When a Si atom (bonded to 4 Si at 2.34 to 2.37 Å; 3.8 Å from the defect's centre; 6.5 Å into the Si from the other interface) at a Si vacancy (charge 0; 8.6 Å into the Si from the interface) in a stack of SiO$_2$ on (110) silicon is calculated with HSE06 ΔSCF (remark: atoms' shifts narrowly missed their lab check; one small model of the interface; the frozen core made Si's shifts 12% too large in test molecules), the E$_B$(Si 2p, with defect) − E$_B$(Si 2p, same atom without defect) is -0.10 eV. When a Si atom (bonded to 1 H at 1.48 Å, 2 Si at 2.32 to 2.33 Å and 1 Ge at 2.38 Å; bonded to the added H; 1.6 Å into the Si0.75Ge0.25 from the Si0.75Ge0.25/SiO2 interface at the channel's upper face) at a Si vacancy with added 2 H (charge 0; 2.5 Å into the Si0.75Ge0.25 from the Si0.75Ge0.25/SiO2 interface at the channel's upper face) in a stack of HfO$_2$/SiO$_2$ on (001) Si$_{0.75}$Ge$_{0.25}$ coherently strained to silicon is calculated with r²SCAN ΔSCF on HSE06 geometries (remark: atoms' shifts narrowly missed their lab check; one small model of the interface; the alloy is an ordered stand-in; the frozen core made Si's shifts 12% too large in test molecules), the E$_B$(Si 2p, with defect) − E$_B$(Si 2p, same atom without defect) is -0.06 eV.